Calculated properties

NaCl-type stannous selenide | HSE12s | calculated highest occupied to lowest unoccupied eigenvalue gap 0.021 eV
Ba2Zr2O5 [P4/mmm] | HSE06 (remark: doubtful: the k-points may have missed a band edge, or a crossing of bands) | calculated highest occupied to lowest unoccupied eigenvalue gap 0.153 eV
In7P4As3 [P1] | PBEsol | calculated highest occupied to lowest unoccupied eigenvalue gap 0.117 eV
Cd2HgSeTe2 [P3m1] | PBEsol | calculated highest occupied to lowest unoccupied eigenvalue gap 0.000 eV
InGaAsSb [Cm] | LDA | calculated highest occupied to lowest unoccupied eigenvalue gap 0.000 eV
stannite-type CZGeSe | HSE06 | calculated highest occupied to lowest unoccupied eigenvalue gap 0.846 eV
Sn2GeSi9 [Pmm2], neutral Si vacancy (site 5 of 9), 48-atom host supercell | MS-PBEl | calculated highest occupied to lowest unoccupied eigenvalue gap 0.000 eV
Cd6SnO8 [Fm-3m] | PBEsol | calculated highest occupied to lowest unoccupied eigenvalue gap 0.000 eV
NaBa4CuC2O10 [I-42m], neutral Ba self-interstitial, 36-atom host supercell | rev-vdW-DF2 | calculated highest occupied to lowest unoccupied eigenvalue gap 0.783 eV
selenium monosulfide (SeS) [P1], Se-site Cl (site 1 of 3), 1-in-12 replacement | HSE06+D3(BJ) | calculated highest occupied to lowest unoccupied eigenvalue gap 1.283 eV | cell spin magnetic moment 1 Bohr magnetons | largest atomic spin magnetic moment 0.409 Bohr magnetons
Pb4Sn2S3Se3 [P1], Pb-site Ge (site 4 of 4), 1-in-8 replacement | PBEsol | calculated highest occupied to lowest unoccupied eigenvalue gap 0.086 eV
Bi3InO6 [R-3], O-site As (4-fold site), 1-in-24 replacement | DD-PBE0 | calculated highest occupied to lowest unoccupied eigenvalue gap 1.441 eV | cell spin magnetic moment 1 Bohr magnetons | largest atomic spin magnetic moment 0.378 Bohr magnetons
Lu2GeSiO7 [Cm], neutral Cu interstitial, 33-atom cell | BEEF-vdW | calculated highest occupied to lowest unoccupied eigenvalue gap 0.297 eV
HfSn3S6Se2 [Pm], neutral Hf self-interstitial, 24-atom host supercell | LDA | calculated highest occupied to lowest unoccupied eigenvalue gap 0.000 eV
MgLu2TiO6 [P21/c], Fe substituting for Ti, 1 in 4 | HSEsol | calculated highest occupied to lowest unoccupied eigenvalue gap 2.278 eV | cell spin magnetic moment 4 Bohr magnetons | largest atomic spin magnetic moment 3.368 Bohr magnetons
AlVO4 [F-43m], Ru substituting for V, 1 in 4 | HSE06 | calculated highest occupied to lowest unoccupied eigenvalue gap 2.044 eV | cell spin magnetic moment 1 Bohr magnetons | largest atomic spin magnetic moment 0.509 Bohr magnetons
WO3 [P4/nmm], Fe substituting for W, 25% Fe | PBEsol | calculated highest occupied to lowest unoccupied eigenvalue gap 0.000 eV
In2Ga4P5Sb [Cm], neutral In vacancy (next to 4 P), 36-atom host supercell | HSE06 | calculated highest occupied to lowest unoccupied eigenvalue gap 0.000 eV
Cu2Te2O5Cl2 [P-4], Cl-site S, 25% S-doped | HSE06 (remark: not the ground state) | calculated highest occupied to lowest unoccupied eigenvalue gap 1.406 eV | cell spin magnetic moment 3 Bohr magnetons | largest atomic spin magnetic moment 0.708 Bohr magnetons
Ti2Fe2Rh2GaAl [P-4m2], Ti-site Nb (site 2 of 2), 1-in-8 replacement | WC | calculated highest occupied to lowest unoccupied eigenvalue gap 0.000 eV
Ga6N5P [R3], neutral N vacancy (site 1 of 3), 24-atom cell | DD-r²SCANH | calculated highest occupied to lowest unoccupied eigenvalue gap 0.923 eV | cell spin magnetic moment 1 Bohr magnetons | largest atomic spin magnetic moment 0.099 Bohr magnetons
Al2B4N5As [Cm], Al-site Ga (site 1 of 2), 1-in-8 replacement | MS-B86bl | calculated highest occupied to lowest unoccupied eigenvalue gap 0.000 eV
Zr2TiS6 [P-3m1], neutral S vacancy (site 1 of 3), 36-atom host supercell | HSE06+D3(BJ) | calculated highest occupied to lowest unoccupied eigenvalue gap 0.670 eV | cell spin magnetic moment 2 Bohr magnetons | largest atomic spin magnetic moment 0.600 Bohr magnetons
barium tungsten oxide (BaWO4) [C2/c], W-site Co, 1-in-4 replacement | N12-SX | calculated highest occupied to lowest unoccupied eigenvalue gap 1.822 eV | cell spin magnetic moment 3 Bohr magnetons | largest atomic spin magnetic moment 1.371 Bohr magnetons